First-principles data

Calculations on the reaction H* + H* → H2(g) (recombinative desorption) at two top atoms that face each other across a trough (Si-H and Si-H) on hydrogen-passivated silicon (110) surface (slab model with a 1.25 nm² lateral cell) with r2SCAN+rVV10 yield a TS distance between the two H atoms that become bonded of 0.77 angstrom, a TS bond length of the shorter of the two Si–H bonds that are cleaved of 2.50 angstrom, a transition-state interatomic distance of the Si–H bond broken in the reaction, larger of two values of 2.50 angstrom and a lower limit of the transition-state imaginary frequency of 264 1/cm.